F on O's site in amorphous InGaZnO4, at an O site originally bonded to In at 2.05 Å, In at 2.06 Å, In at 2.12 Å; HSE06 (relaxed in HSE06) (remark: a learned potential made the glass; not checked against measurements; one site in one model); reaction energy of filling the O vacancy (negative if favourable) (from ½F2, charge 0 when empty and +1 when filled, Fermi level at the conduction band minimum): -3.96 eV; reaction energy of filling the O vacancy (negative if favourable) (from ½F2, charge +2 when empty and +1 when filled, Fermi level at the conduction band minimum): -3.88 eV